CuHg2InS4 (space group Pmn2_1) by HSE06 with spin-orbit coupling where it matters, averaged at 300 K, over all directions → avg. m_h* at the HSE06 level 1.27 m₀
Na3MnO4 (space group Pmn21) by r2SCAN+U → formation energy from the elements -1.77 eV atom⁻¹
Pd6B (space group C2/c) by DFT-r2SCAN → rigidity modulus 43 GPa, elastic modulus 119 GPa
YCu9Sn2 (110) surface (space group P4/mbm) by DFT-r2SCAN → E_ad (intact CO2, r2SCAN) -0.74 eV
CaCu3Ir4O12 (space group Im-3) by DFT-r2SCAN → calculated density 9.54 g cm⁻³, energy relative to competing phases 61 meV/atom, cohesion energy 4.89 eV atom⁻¹, DOS at E_F 0.34 per eV per atom
K2NaBP2 (space group C2/m) by an optimally tuned hybrid (PBE-based) → calculated band gap indirectness (E_dir − E_g) from the optimally tuned hybrid 0.10 eV, tuned fraction of short-range exact exchange 28.7 %, spatial spread of the Wannier orbital on which the hybrid functional is tuned 3.08 Å²
Fe2WO6 (space group P42/mnm), ion: H, by: interstitial, directions: 3 by a learned potential (on structures that it relaxed and DFT didn't) → E_m (H_i, 3D, MLIP) 1.135 eV
Mg2OsCu3 (10-11) surface (space group R-3m) by DFT-r2SCAN → surface formation energy 1.52 J m-2
half-Heusler TiPtSn by DFT-r2SCAN → ΔE for the lowest-energy site swap of two unlike atoms 2.86 eV
Cu8Os(BC2N2)(BC4N4)7(CN)N (space group P1) by DFT-HSE06 → calculated electronic band gap 1.55 eV
Ag8In3 (010) surface (space group P2_1/m) by DFT-r2SCAN → workfunction 4.43 eV
Cd2SnSiN4 (010) surface (space group Pmn2_1) by DFT-r2SCAN (remark: on (010), with the saddle 0.65 eV below the gas) → E_a(H2O(g) dissociative adsorption, r2SCAN) 0.00 eV